DFT results

Within TASK, Ga8N3P3Sb2 in P1 is found to have a N(E) within ~0.4 eV of EF of 0.072 states/eV per atom.
C(i)^0 in Ti5TaIn4 intermetallic in P4/mmm, no. 123 (supercell size: 40 atoms, reference: pure elements) was studied in optPBE-vdW (remark: doubtful: it includes the strain energy of another functional's geometry), where its formation energy equals -2.0 eV.